First-principles data

* monoclinic ZrO2, substitutional N on the O site, most stable geometry for each charge state: DFT (r2SCAN) (remark: not checked against measurements) lowest principal value of the elastic dipole (positive if it expands the crystal) (charge -1, Fermi level at the valence band top) 1.2 eV, middle principal value of the elastic dipole (positive if it expands the crystal) (charge -1, Fermi level at the valence band top) 1.8 eV, highest principal value of the elastic dipole (positive if it expands the crystal) (charge -1, Fermi level at the valence band top) 6.2 eV